Experiment gives MnFeO3 (bixbyite, Ia-3) a density of 5.032 g/cm³ (X-ray). At the r2SCAN+U level, MnFeO$_3$ in Pna2$_1$, No. 33 shows a density of 5.30 g/cm³ and an energy above competing phases of 80 meV/atom.
According to r2SCAN+U, FeBaBO4 in P63, no. 173 has a density of 4.74 g/cm³ and an energy above competing phases of 58 meV/atom.
At the r2SCAN+rVV10 level, LuTeCl in P3m1, No. 156 shows a density of 6.13 g/cm³, an energy above competing phases of 129 meV/atom and a cohesive energy of 4.70 eV/atom.
At the GGA-PBE level, NdHg$_3$ in Pm-3m, No. 221 shows a density of 11.87 g/cm³, an energy above competing phases of 48 meV/atom and a states at Fermi level of 1.08 per eV per atom.
In experiments on ZnGa2S4 (I-4), the density is 3.8 g/cm³ (defect chalcopyrite, structure uncertain). According to r2SCAN+rVV10, defect chalcopyrite zinc thiogallate has a density of 3.84 g/cm³, an energy above competing phases of -32 meV/atom and a cohesive energy of 3.76 eV/atom.
At the r²SCAN level, Cu$_2$MnCl$_4$ in Cmmm, No. 65 shows a density of 3.78 g/cm³ and a cohesive energy of 3.31 eV/atom.
According to r2SCAN+U, mercurous tungstate in C2/c, No. 15 has a density of 9.28 g/cm³ and an energy above competing phases of 10 meV/atom.
At the r2SCAN0 level, Rb$_2$NaTmCl$_6$ in Fm-3m, No. 225 shows a density of 3.27 g/cm³ and an energy above competing phases of 10 meV/atom.
At the r2SCAN+rVV10 level, CrTiO$_2$(OH)$_3$ in Cm, No. 8 shows a density of 3.38 g/cm³, an energy above competing phases of 80 meV/atom and a cohesive energy of 5.04 eV/atom.
According to GGA-PBE, Ti$_9$Sn$_2$B$_2$S$_6$ in P-6m2, No. 187 has a density of 5.19 g/cm³, an energy above competing phases of 23 meV/atom, a cohesive energy of 5.62 eV/atom and a states at Fermi level of 0.32 per eV per atom.
According to r2SCAN+rVV10, Cs$_3$TiS$_4$ in Pmm2, No. 25 has a density of 3.62 g/cm³, an energy above competing phases of 27 meV/atom and a cohesive energy of 3.96 eV/atom.
At the GGA-PBE level, TmAlF6 in Imma shows a density of 3.38 g/cm³ and an energy above competing phases of 7 meV/atom.
At the GGA-PBE level, La3Zn8 in Immm shows a density of 6.42 g/cm³, a cohesive energy of 2.29 eV/atom and a states at Fermi level of 1.09 per eV per atom.
According to r²SCAN, Sr$_2$ZnN$_2$ in I4/mmm, No. 139 has a density of 4.70 g/cm³, an energy above competing phases of -150 meV/atom and a cohesive energy of 3.65 eV/atom.
According to GGA-PBE, Cs$_4$CdSb$_2$ in P6$_3$/mmc, No. 194 has a density of 3.60 g/cm³, an energy above competing phases of 41 meV/atom and a cohesive energy of 1.70 eV/atom.
In the lab, TlSbTe2 (R-3m) shows a density of 7.26 g/cm³. At the r2SCAN+rVV10 level, thallium antimony telluride in C2/m, No. 12 shows a density of 7.27 g/cm³ and a cohesive energy of 2.76 eV/atom.